compound & symmetry & system & observed & method & remark & result \\
\hline
Fe4Ni & C2/m & (100) surface, 5.7 Å film & - & DFT-PBEsol & - & work function 4.21 eV \\
CsErS4 & P4/nbm, No. 125 & - & - & DFT-PBEsol & not the ground state & density of states within about 0.4 eV of the Fermi level 0.862 states/eV per atom; spin polarisation near the Fermi level -77.77 %; largest spin moment on one atom 2.686 μB \\
β-MoB & Cmcm & (001) surface, 9.2 Å film & - & DFT (LDA) & - & work function 4.45 eV \\
iron selenide & P4/nmm, No. 129 & - & formation enthalpy -75.3 kJ/mol (298 K) & DFT-PBE & doubtful: it includes the strain energy of another functional's geometry & formation energy -0.24 eV per atom \\
Ba2SrSn3O9 & P-3m1 & - & - & HSE06@PBE & - & calculated widest gap near the Fermi level 2.225 eV; calculated gap between filled and empty levels 2.225 eV \\
MoGeSi & I4mm & - & - & r2SCAN+SOC & - & volume 14.2 Å³ per atom \\
Co3IrRu(110) surface & I4mm, No. 107 & 3.7 Å film & - & MACE-MPA-0 (machine-learned potential) & - & surface energy 2.57 J/m² \\
HfTiSi4 & F222 & Nb substituting for Hf, 1 in 6 & - & DFT-r2SCAN & doubtful: it includes the strain energy of another functional's geometry & substitution energy -0.34 eV \\
Al2As2BGaSb2 & Cm, No. 8 & - & - & DFT (LDA) & - & energy of mixing from GaAlAsSb and BAlAsSb in the Cm structure -27.98 meV/atom \\
PtCoO2 & R-3m & (11-20) surface, 8.4 Å film & - & DFT-PBE & doubtful: it includes the strain energy of another functional's geometry & surface energy 1.61 J/m² \\
CrN3Ti2 & Immm, No. 71 & Bi-for-Ti substitution, 25% Bi & - & DFT (LDA) & - & density of states within about 0.4 eV of the Fermi level 0.417 states/eV per atom; spin polarisation near the Fermi level -2.64 %; net spin moment of the cell 4.584 μB; largest spin moment on one atom 2.694 μB \\
wurtzite CuCl & P63mc & (11-20) surface, 3.7 Å film & - & DFT (LDA) & - & ionization potential 5.14 eV \\
AlGaIn4Sb6 & Pm, No. 6 & - & - & DFT-r2SCAN & - & calculated gap between filled and empty levels 0.190 eV; calculated widest gap near the Fermi level 0.208 eV \\
AlInN6Sc4 & C2/m, No. 12 & neutral Sc vacancy defect (site 2 of 2), 48-atom cell & - & DFT-r2SCAN & - & mean outward shift of the defect site's first shell of neighbours 0.154 Å; largest shift of a host atom 0.199 Å \\
HMoV & Cm, No. 8 & - & - & AM05 & without LO-TO splitting & highest zone-center phonon frequency 1575 cm⁻¹ \\
gallium niobate(010) surface & Cmmm, No. 65 & 10.0 Å film & - & DFT-PBEsol & - & surface energy 0.36 J/m² \\
zirconium nitride bromide & Pmmn, No. 59 & nanosheet, 2 layers & - & PBE+D3(BJ) & - & hole mass (harmonic mean over directions) 0.498 m_e \\
LaLuO7Si2 & C2, No. 5 & - & - & DFT-HSE06 & - & calculated widest gap near the Fermi level 6.505 eV; calculated gap between filled and empty levels 6.505 eV \\
wurtzite GaN & P63mc & (10-10) surface, 11.0 Å film & - & revPBE+D3(BJ) & doubtful: it includes the strain energy of another functional's geometry & surface energy 2.19 J/m² \\
InGa5Te6 & Cm & - & - & PBE+D3(BJ) & - & volume 30.7 Å³ per atom \\
ordered K0.5Na1.5TeO3 & P-3, No. 147 & - & - & MACE-MPA-0 (machine-learned potential) & - & volume 16.8 Å³ per atom \\
HfS4Se2Sn3Te2 & - & nanosheet & - & HSE03 & - & calculated band gap 0.00 eV \\
platinum disulfide & - & nanosheet & - & HSE06@PBE & - & calculated band gap 2.63 eV \\
AlCu & R-3m, No. 166 & Pd-for-Cu substitution, 1 in 16 & - & DFT-PBEsol & - & substitution energy -1.28 eV \\